First-principles data

| formula | symmetry | case | method | result |
|---|---|---|---|---|
| LiSr3Y3Sn5O18 | P21/m | - | DFT-HSE06 | E$_{f}$ -2.4 eV atom⁻¹ |
| ZnNiO2 | P4/mmm | temperature: 300 | r2SCAN+U | four-phonon contribution to the total scattering rate of heat-carrying phonons at 300 K (BTE, r2SCAN+U) 12.5 %; mean free path at which the normalized cumulative κ$_{ph}$ reaches 0.5 at 300 K in r²SCAN+U BTE calculations 215.0 nm; Δκ$_{lat}$/κ$_{lat}$ on full isotopic enrichment of every element (r2SCAN+U, 300 K) 1.9 % |
| hexagonal SnFe$_{3}$ | - | double counting: fixed, bands: r2scan, kelvin: 600 | r2SCAN+DMFT at 600 K with a fixed double counting, paramagnetic, with an assumed rate for phonons | electrical resistivity at 600 K from dynamical mean-field theory 134 μΩ-cm |
| Ta2V4O9 | P-1 | - | Boltzmann equation in r2SCAN+U | proportion of κ$_{lat}$ due to intermode phonon tunnelling at 300 K (Boltzmann transport, r²SCAN+U) 1.75 %; mean fractional linewidth ⟨Γ/ω⟩ at T = 300 K from the r2SCAN+U phonon Boltzmann equation 1.11 % |